With r2SCAN+rVV10, we obtain for rhombohedral BiP (space group R3m, rhombohedral) a density ρ of 7.81 g cm⁻³, a decomposition energy (negative if stable) of 62 meV atom⁻¹ and a crystal binding energy relative to isolated atoms of 2.99 eV per atom.

Calculations on SrAl2Ge2As2 (space group R-3m) with r2SCAN+rVV10 yield a density ρ of 4.35 g cm⁻³, a decomposition energy (negative if stable) of 19 meV atom⁻¹ and a crystal binding energy relative to isolated atoms of 4.00 eV per atom.

With r²SCAN, we obtain for Ta4NiAl (space group I422) a density ρ of 13.78 g cm⁻³, a decomposition energy (negative if stable) of 75 meV atom⁻¹, a crystal binding energy relative to isolated atoms of 6.88 eV per atom and a N(E$_F$) of 1.04 per eV per atom.

With r²SCAN, we obtain for cubic HgSr$_2$SbO$_6$ (space group Fm-3m, cubic) a density ρ of 6.97 g cm⁻³, a crystal binding energy relative to isolated atoms of 4.19 eV per atom and a N(E$_F$) of 0.22 per eV per atom.

In the lab, HfTiO4 (Pbcn) shows a density of 7.21 g/cm³. With r²SCAN, we obtain for HfTiO4 (space group I41/a) (no spin) a density ρ of 7.62 g cm⁻³.

With revTPSS, we obtain for tetragonal Pb$_2$Nd$_2$Ca$_4$CO (space group P4/mmm, tetragonal) a density ρ of 6.03 g cm⁻³ and a N(E$_F$) of 0.10 per eV per atom.

Calculations on Ba3Sr2In2Se6 (space group R-3m) with r²SCAN yield a density ρ of 4.99 g cm⁻³, a decomposition energy (negative if stable) of 38 meV atom⁻¹ and a crystal binding energy relative to isolated atoms of 4.18 eV per atom.

With r2SCAN+rVV10, we obtain for tetragonal ordered In$_{0.8}$Ga$_{0.2}$N (space group P4$_2$/mnm, tetragonal) a density ρ of 6.55 g cm⁻³, a decomposition energy (negative if stable) of 72 meV atom⁻¹ and a crystal binding energy relative to isolated atoms of 3.95 eV per atom.